Simulation summary

Formula	Space group	Case	Theory	Remark	Result
amorphous InGaO_x (In/Ga = 1/1)	-	Ga atom (neighbours O at 1.85, 1.88, 1.94 and 1.95 Å; H at 1.77 Å; nearest metal Ga at 2.93 Å; 1.77 Å from the defect) at interstitial H (charge -1; as H on metal; nearest metals Ga at 1.8 Å, In at 2.1 Å, In at 2.3 Å, In at 3.0 Å and Ga at 3.3 Å)	r2SCAN ΔSCF	not checked against measurements; a learned potential made the glass; usually not the lowest form at this charge; without the cell's charged background, about 0.2 eV higher per unit of positive charge	core-level Ga 2p binding-energy shift (relative to its element's mean in the defect-free film) -0.45 eV
a-Al<sub>2</sub>O<sub>3</sub>/a-InGaZnO<sub>4</sub> stack	-	Ga atom (bonded to 4 O at 1.82 to 1.90 Å; 3.4 Å from the defect's centre; 1.2 Å into the amorphous InGaZnO4 from the interface) at an O vacancy with added H (charge +3; 0.4 Å into the amorphous InGaZnO4 from the interface) in a stack	HSE06 ΔSCF	atoms' shifts narrowly missed their lab check; one small model of the interface; includes a wider rearrangement of the stack; an unsure alignment; atoms move off their sites; the passivant doesn't stay bonded at the defect	core-level Ga 2p binding-energy shift (relative to the mean line inside the amorphous InGaZnO4 without the defect) 1.06 eV
a-HfO<sub>2</sub>/a-InGaZn<sub>4</sub>O<sub>7</sub> stack	-	Ga atom (bonded to 4 O at 1.85 to 1.87 Å; 3.8 Å from the defect's centre; 1.8 Å into the amorphous InGaZn4O7 from the interface) at an O vacancy with added 2 H (charge +4; 2.0 Å into the amorphous InGaZn4O7 from the interface) in a stack	PBEsol ΔSCF on HSE06 geometries	atoms' shifts narrowly missed their lab check; one small model of the interface; includes a wider rearrangement of the stack; the passivant doesn't stay bonded at the defect	core-level Ga 2p binding-energy shift (relative to the same atom without the defect) 0.90 eV; initial-state part of the Ga 2p shift (relative to the same atom without the defect) 1.00 eV; final-state (screening) part of the Ga 2p shift (relative to the same atom without the defect) -0.10 eV
coherent epitaxial film of Al<sub>0.25</sub>Ga<sub>0.75</sub>N on the (0001) surface of GaN	-	Ga atom (bonded to 3 N at 1.97 to 2.08 Å and 1 Ga at 2.67 Å; 1.8 Å from the defect's centre; 0.9 Å into the GaN from the interface at the Ga face (0001) of GaN) at an N vacancy (charge -1; 1.6 Å into the GaN from the interface at the Ga face (0001) of GaN) in a stack	r2SCAN ΔSCF on HSE06 geometries	atoms' shifts narrowly missed their lab check; one small model of the interface; the alloy is an ordered stand-in	core-level Ga 2p binding-energy shift (relative to the same atom without the defect) -0.85 eV
monoclinic ZrO<sub>2</sub>	-	gallium-carbon pair (Ga<sub>Zr</sub>–C<sub>O</sub>), charge -3, on the O site with 4 Zr at 2.15 to 2.27 Å, atom: Ga with 3 O at 1.90 to 2.06 Å and 1 C at 1.95 Å, part of the defect	r2SCAN ΔSCF	such values missed their lab check, which had only other elements	core-level Ga 2p binding-energy shift (relative to Ga on Zr's site at charge -1) -1.11 eV; initial-state part of the Ga 2p shift (relative to Ga on Zr's site at charge -1) -0.74 eV; final-state (screening) part of the Ga 2p shift (relative to Ga on Zr's site at charge -1) -0.37 eV
amorphous GaZnO_x (Ga/Zn = 2/1)	-	Ga atom (neighbours O at 1.78, 1.85 and 1.86 Å; H at 1.57 Å; nearest metal Zn at 2.83 Å; 1.57 Å from the defect) at an O vacancy holding two H (charge 0; as two H on metals; the missing O was bonded to 2 Ga and 1 Zn; nearest metals Ga at 1.7 Å, Zn at 1.8 Å, Ga at 2.1 Å, Ga at 3.0 Å and Ga at 3.3 Å)	LAK ΔSCF on r2SCAN geometries	not checked against measurements; a learned potential made the glass	core-level Ga 2p binding-energy shift (relative to its element's mean in the defect-free film) -0.72 eV
amorphous In-Ga-Zn oxide (In:Ga:Zn = 1:3:6)	-	Ga atom (with a share of the trapped electrons; neighbours O at 1.90, 1.94 and 1.99 Å; nearest metal Zn at 2.47 Å; 1.79 Å from the defect) at an O vacancy holding one H (charge -1; as H on metal; the missing O was bonded to 1 Ga and 3 Zn; nearest metals Zn at 1.7 Å, Ga at 1.8 Å, Zn at 2.1 Å, Zn at 2.1 Å and Ga at 3.4 Å)	r2SCAN ΔSCF	not checked against measurements; a learned potential made the glass; it may ionize in a larger cell; metals trap two of the electrons, and in HSE06 such forms are almost never as stable as charge +1; without the cell's charged background, about 0.2 eV higher per unit of positive charge	core-level Ga 2p binding-energy shift (relative to its element's mean in the defect-free film) -0.79 eV
amorphous In-Ga oxide (In:Ga = 1:2)	-	Ga atom (with a share of the trapped electrons; neighbours O at 1.91, 1.98, 2.08 and 2.10 Å; nearest metal In at 2.75 Å; 1.63 Å from the defect) at an O vacancy holding one H (charge -1; as H on metal; the missing O was bonded to 1 In and 2 Ga; nearest metals Ga at 1.6 Å, In at 1.7 Å, Ga at 2.1 Å, Ga at 3.2 Å and Ga at 3.8 Å)	HSE06 ΔSCF on r2SCAN geometries	not checked against measurements; a learned potential made the glass; metals trap two of the electrons, and in HSE06 such forms are almost never as stable as charge +1; without the cell's charged background, about 0.2 eV higher per unit of positive charge	core-level Ga 2p binding-energy shift (relative to its element's mean in the defect-free film) -0.29 eV
non-crystalline In–Ga–Zn oxide with [In]:[Ga]:[Zn] = 1:2:1	-	Ga atom (with a share of the trapped electrons; neighbours O at 1.87, 1.88 and 1.88 Å; nearest metal Ga at 2.40 Å; 2.48 Å from the defect) at an O vacancy holding one H (charge -1; as H on metal; the missing O was bonded to 1 In and 2 Ga; nearest metals Ga at 1.7 Å, Ga at 2.1 Å, Ga at 2.5 Å, In at 3.2 Å and In at 3.4 Å)	HSE06 ΔSCF on r2SCAN geometries	not checked against measurements; a learned potential made the glass; metals trap two of the electrons, and in HSE06 such forms are almost never as stable as charge +1; includes a lasting rearrangement of the glass; without the cell's charged background, about 0.2 eV higher per unit of positive charge	core-level Ga 2p binding-energy shift (relative to its element's mean in the defect-free film) -0.94 eV
non-crystalline In–Ga–Zn oxide with [In]:[Ga]:[Zn] = 4:1:1	-	Ga atom (with a share of the trapped electrons; neighbours O at 1.94, 1.95, 1.97 and 2.19 Å; nearest metal In at 2.81 Å; 1.69 Å from the defect) at an O vacancy with one H 2.6 Å away (charge -1; as H on metal; the missing O was bonded to 3 In and 1 Zn; the metals nearest to the vacant site are Ga at 1.7 Å, In at 1.7 Å, In at 2.5 Å, In at 2.9 Å and Zn at 3.2 Å)	r2SCAN ΔSCF	not checked against measurements; a learned potential made the glass; metals trap two of the electrons, and in HSE06 such forms are almost never as stable as charge +1; without the cell's charged background, about 0.2 eV higher per unit of positive charge	core-level Ga 2p binding-energy shift (relative to its element's mean in the defect-free film) -0.42 eV
non-crystalline In–Ga–Zn oxide with [In]:[Ga]:[Zn] = 3:2:1	-	Ga atom (neighbours O at 1.82, 1.84, 1.88 and 1.88 Å; nearest metal In at 3.26 Å; 2.66 Å from the defect) at interstitial H (charge +1; as a hydroxyl; nearest metals Ga at 2.3 Å, Zn at 2.5 Å, Ga at 2.7 Å, In at 2.7 Å and Ga at 3.0 Å)	LAK ΔSCF on r2SCAN geometries	not checked against measurements; a learned potential made the glass; without the cell's charged background, about 0.2 eV higher per unit of positive charge	core-level Ga 2p binding-energy shift (relative to its element's mean in the defect-free film) 0.10 eV
rutile TiO2	P42/mnm	Ga on Ti's site next to Ga on Ti's site, charge -2, atom: Ga with 6 O at 1.95 to 1.99 Å, part of the defect	r2SCAN ΔSCF	such values missed their lab check, which had only other elements	core-level Ga 2p binding-energy shift (relative to Ga on Ti's site at charge -1) -0.05 eV; initial-state part of the Ga 2p shift (relative to Ga on Ti's site at charge -1) -0.05 eV; final-state (screening) part of the Ga 2p shift (relative to Ga on Ti's site at charge -1) 0.00 eV
amorphous In-Ga oxide (In:Ga = 1:5)	-	Ga atom (neighbours O at 1.87, 1.93, 1.97 and 2.02 Å; H at 1.67 Å; nearest metal Ga at 2.82 Å; 1.67 Å from the defect) at an O vacancy with two H 3.9 and 4.1 Å away (charge 0; as two H on metals; the missing O was bonded to 3 Ga; the metals nearest to the vacant site are Ga at 2.1 Å, Ga at 2.1 Å, Ga at 2.8 Å, Ga at 2.9 Å and Ga at 2.9 Å)	HSE06 ΔSCF on r2SCAN geometries	not checked against measurements; a learned potential made the glass; includes a lasting rearrangement of the glass	core-level Ga 2p binding-energy shift (relative to its element's mean in the defect-free film) -0.28 eV
amorphous InGaO_x (In/Ga = 2/1)	-	Ga atom (with a share of the trapped electrons; neighbours O at 1.86, 1.90, 2.04 and 2.17 Å; nearest metal In at 2.71 Å; 1.86 Å from the defect) at an O vacancy with one H 2.8 Å away (charge -1; as H on metal; the missing O was bonded to 2 In and 2 Ga; the metals nearest to the vacant site are In at 1.8 Å, Ga at 1.9 Å, In at 2.2 Å, Ga at 2.5 Å and Ga at 3.6 Å)	r2SCAN ΔSCF	not checked against measurements; a learned potential made the glass; metals trap two of the electrons, and in HSE06 such forms are almost never as stable as charge +1; includes a lasting rearrangement of the glass; without the cell's charged background, about 0.2 eV higher per unit of positive charge	core-level Ga 2p binding-energy shift (relative to its element's mean in the defect-free film) -0.43 eV
amorphous GaZnO_x (Ga/Zn = 1/5)	-	metal with a share of the trapped electrons at an O vacancy (charge 0)	HSE06 ΔSCF on r2SCAN geometries	not checked against measurements; a learned potential made the glass	core-level Ga 2p binding-energy shift (relative to its element's mean in the defect-free film, mean over 17 sites where that is Ga) -0.36 eV; core-level Ga 2p binding-energy shift (relative to its element's mean in the defect-free film, lowest of 17 sites where that is Ga) -0.90 eV; core-level Ga 2p binding-energy shift (relative to its element's mean in the defect-free film, highest of 17 sites where that is Ga) 0.08 eV; scatter (1σ) of the core-level Ga 2p binding-energy shift (over 17 sites where that is Ga) 0.30 eV
amorphous GaZnO_x (Ga/Zn = 5/1)	-	Ga atom (with a share of the trapped electrons; neighbours O at 1.85, 1.89 and 2.01 Å; nearest metal Ga at 2.41 Å; 2.44 Å from the defect) at interstitial H (charge -1; as a hydroxyl; nearest metals Ga at 2.4 Å, Ga at 2.5 Å, Ga at 2.6 Å, Ga at 3.1 Å and Ga at 3.2 Å)	r2SCAN ΔSCF	not checked against measurements; a learned potential made the glass; metals trap two of the electrons; includes a lasting rearrangement of the glass; without the cell's charged background, about 0.2 eV higher per unit of positive charge	core-level Ga 2p binding-energy shift (relative to its element's mean in the defect-free film) -0.26 eV
amorphous Al<sub>2</sub>O<sub>3</sub> on (-201) β-Ga<sub>2</sub>O<sub>3</sub>	-	Ga atom (bonded to 5 O at 1.83 to 2.17 Å; 3.6 Å from the defect's centre; 0.2 Å into the β-Ga2O3 from the interface) at interstitial H (charge +1; 0.5 Å into the amorphous Al2O3 from the interface) in a stack	PBEsol ΔSCF on HSE06 geometries	atoms' shifts narrowly missed their lab check; one small model of the interface; the glass has partly ordered	core-level Ga 2p binding-energy shift (relative to the mean line inside the β-Ga2O3 without the defect) 0.48 eV; initial-state part of the Ga 2p shift (relative to the mean line inside the β-Ga2O3 without the defect) 0.50 eV; final-state (screening) part of the Ga 2p shift (relative to the mean line inside the β-Ga2O3 without the defect) -0.02 eV
amorphous InGaZnO4 (cooled at 3 K/ps)	-	Ga atom (neighbours O at 1.77, 1.78 and 1.78 Å; nearest metal Ga at 3.05 Å; 2.4 Å from the defect) at an O vacancy (charge +2; the missing O was bonded to 1 In, 1 Ga and 1 Zn; nearest metals In at 2.1 Å, Ga at 2.4 Å, Zn at 2.7 Å, Ga at 3.6 Å and Ga at 3.7 Å)	r2SCAN ΔSCF	not checked against measurements; a learned potential made the glass; includes a lasting rearrangement of the glass; without the cell's charged background, about 0.2 eV higher per unit of positive charge	core-level Ga 2p binding-energy shift (relative to its element's mean in the defect-free film) 1.56 eV
Ga<sub>2</sub>O<sub>3</sub> in the amorphous phase	-	Ga atom (with a share of the trapped electrons; neighbours O at 1.88, 1.95 and 1.97 Å; nearest metal Ga at 2.42 Å; 1.38 Å from the defect) at an O vacancy with one H 2.1 Å away (charge -1; as H on metal; the missing O was bonded to 3 Ga; the metals nearest to the vacant site are Ga at 1.4 Å, Ga at 1.6 Å, Ga at 2.2 Å, Ga at 3.2 Å and Ga at 3.6 Å)	LAK ΔSCF on r2SCAN geometries	not checked against measurements; a learned potential made the glass; metals trap two of the electrons; without the cell's charged background, about 0.2 eV higher per unit of positive charge	core-level Ga 2p binding-energy shift (relative to its element's mean in the defect-free film) -0.26 eV
Al2O3 on GaN(0001)	-	Ga atom (bonded to 2 O at 1.90 to 2.04 Å and 2 N at 1.92 to 1.93 Å; bonded to the added O; 0.8 Å into the GaN from the interface at the Ga face (0001) of GaN) at an N vacancy with added O (charge +1; 1.5 Å into the GaN from the interface at the Ga face (0001) of GaN) in a stack	HSE06 ΔSCF	atoms' shifts narrowly missed their lab check; one small model of the interface; the glass has partly ordered	core-level Ga 2p binding-energy shift (relative to the mean line inside the GaN without the defect) 1.39 eV
amorphous GaZnO_x (Ga/Zn = 1/1)	-	nearest metal to an H on metal at an O vacancy holding one H (charge -1; with two electrons trapped on metals)	r2SCAN ΔSCF	not checked against measurements; a learned potential made the glass; without the cell's charged background, about 0.2 eV higher per unit of positive charge; some sites may ionize in a larger cell; some sites include a lasting rearrangement of the glass	core-level Ga 2p binding-energy shift (relative to its element's mean in the defect-free film, mean over 11 sites where that is Ga) -0.09 eV; core-level Ga 2p binding-energy shift (relative to its element's mean in the defect-free film, lowest of 11 sites where that is Ga) -0.59 eV; core-level Ga 2p binding-energy shift (relative to its element's mean in the defect-free film, highest of 11 sites where that is Ga) 0.54 eV
amorphous In-Ga-Zn oxide (In:Ga:Zn = 1:4:1)	-	Ga atom (neighbours O at 1.82, 1.82, 1.88 and 1.91 Å; nearest metal Ga at 2.83 Å; 2.61 Å from the defect) at interstitial H (charge +1; as a hydroxyl; nearest metals Zn at 2.4 Å, Ga at 2.6 Å, In at 2.7 Å, Ga at 2.9 Å and Ga at 3.3 Å)	r2SCAN ΔSCF	not checked against measurements; a learned potential made the glass; without the cell's charged background, about 0.2 eV higher per unit of positive charge	core-level Ga 2p binding-energy shift (relative to its element's mean in the defect-free film) 0.34 eV
a-Al<sub>2</sub>O<sub>3</sub>/a-In<sub>3</sub>GaZn<sub>2</sub>O<sub>8</sub> stack	-	Ga atom (bonded to 4 O at 1.85 to 1.92 Å; 4.8 Å from the defect's centre; 1.2 Å into the amorphous In3GaZn2O8 from the interface) at an O vacancy with added H (charge +3; 1.2 Å into the amorphous In3GaZn2O8 from the interface) in a stack	r2SCAN ΔSCF on HSE06 geometries	atoms' shifts narrowly missed their lab check; one small model of the interface; includes a wider rearrangement of the stack; atoms move off their sites; the passivant doesn't stay bonded at the defect	core-level Ga 2p binding-energy shift (relative to the same atom without the defect) 0.27 eV
CuAu-I ordered InGaAs2	P-4m2	Pd on Ga's site, In and Ga in alternate (001) planes (the real alloy is mostly random), charge -1, atom: Ga with 4 As at 2.42 to 2.49 Å, 4.3 Å from the defect	r2SCAN ΔSCF	such values missed their lab check, which had only other elements; one k-point can split like atoms by about 0.3 eV	core-level Ga 2p binding-energy shift (relative to the perfect crystal) -0.40 eV; initial-state part of the Ga 2p shift (relative to the perfect crystal) -0.35 eV; final-state (screening) part of the Ga 2p shift (relative to the perfect crystal) -0.05 eV
zinc-blende GaAs	F-43m	arsenic-arsenic pair (As<sub>Ga</sub>–As<sub>Ga</sub>), charge +2, atom: Ga with 4 As at 2.42 to 2.50 Å, 4.1 Å from the defect	PBEsol ΔSCF on r2SCAN geometries	such values missed their lab check, which had only other elements; one k-point can split like atoms by about 0.3 eV	core-level Ga 2p binding-energy shift (relative to the perfect crystal) 0.57 eV
non-crystalline In–Ga–Zn oxide with [In]:[Ga]:[Zn] = 1:3:2	-	Ga atom (neighbours O at 1.82, 1.86 and 1.90 Å; H at 1.60 Å; nearest metal In at 2.97 Å; 1.6 Å from the defect) at an O vacancy holding one H (charge -1; as H on metal; the missing O was bonded to 2 In, 1 Ga and 1 Zn; nearest metals Ga at 2.1 Å, In at 2.2 Å, Zn at 2.2 Å, In at 2.4 Å and Zn at 3.2 Å)	LAK ΔSCF on r2SCAN geometries	not checked against measurements; a learned potential made the glass; it may ionize in a larger cell; metals trap two of the electrons, and in HSE06 such forms are almost never as stable as charge +1; without the cell's charged background, about 0.2 eV higher per unit of positive charge	core-level Ga 2p binding-energy shift (relative to its element's mean in the defect-free film) -0.24 eV
non-crystalline In–Ga–Zn oxide with [In]:[Ga]:[Zn] = 2:3:1	-	Ga atom (neighbours O at 1.90, 1.91, 1.92, 1.98, 2.18 and 2.28 Å; nearest metal In at 2.93 Å; 2.86 Å from the defect) at interstitial H (charge +1; as a hydroxyl; nearest metals Ga at 2.4 Å, Ga at 2.5 Å, In at 2.7 Å, Ga at 2.9 Å and Ga at 3.0 Å)	LAK ΔSCF on r2SCAN geometries	not checked against measurements; a learned potential made the glass; without the cell's charged background, about 0.2 eV higher per unit of positive charge	core-level Ga 2p binding-energy shift (relative to its element's mean in the defect-free film) 0.30 eV
SiO2 on the polar faces of Al0.25Ga0.75N	-	Ga atom (bonded to 3 N at 1.91 to 2.00 Å and 1 O at 1.94 Å; bonded to the added O; 1.2 Å into the Al0.25Ga0.75N from the interface at the N face (000-1) of Al0.25Ga0.75N) at an N dangling bond (backed by two Al and one Ga) with O in place of the N (charge 0; 1.0 Å into the Al0.25Ga0.75N from the interface at the N face (000-1) of Al0.25Ga0.75N) in a stack	PBEsol ΔSCF on HSE06 geometries	atoms' shifts narrowly missed their lab check; one small model of the interface	core-level Ga 2p binding-energy shift (relative to the same atom without the defect) 0.33 eV; initial-state part of the Ga 2p shift (relative to the same atom without the defect) 0.24 eV; final-state (screening) part of the Ga 2p shift (relative to the same atom without the defect) 0.09 eV
4H-SiC	P6<sub>3</sub>mc	phosphorus-gallium pair (P<sub>Si</sub>–Ga<sub>Si</sub>), 4H polytype, charge 0, on the Si site with 4 C at 1.89 to 1.90 Å and the Si site with 4 C at 1.88 to 1.89 Å, atom: Ga with 4 C at 1.99 to 2.03 Å, part of the defect	r2SCAN ΔSCF	such values missed their lab check, which had only other elements	core-level Ga 2p binding-energy shift (relative to Ga on Si's site at charge -1) 0.47 eV; initial-state part of the Ga 2p shift (relative to Ga on Si's site at charge -1) 0.47 eV; final-state (screening) part of the Ga 2p shift (relative to Ga on Si's site at charge -1) 0.00 eV
zinc-blende GaSb	-	hydrogen-gallium pair (H<sub>i</sub>–Ga<sub>Sb</sub>), charge -1, atom: Ga with 1 H at 1.71 Å and 3 Ga at 2.42 Å, part of the defect	PBEsol ΔSCF on r2SCAN geometries	such values missed their lab check, which had only other elements; one k-point can split like atoms by about 0.3 eV	core-level Ga 2p binding-energy shift (relative to the perfect crystal) -0.90 eV
non-crystalline In–Ga–Zn oxide with [In]:[Ga]:[Zn] = 2:1:3	-	Ga atom (neighbours O at 1.79, 1.84, 1.88 and 1.88 Å; nearest metal Zn at 2.87 Å), sample 4, generated by quenching, no defect introduced	r2SCAN ΔSCF	not checked against measurements; a learned potential made the glass	core-level Ga 2p binding-energy shift (relative to its element's mean in the defect-free film) 0.00 eV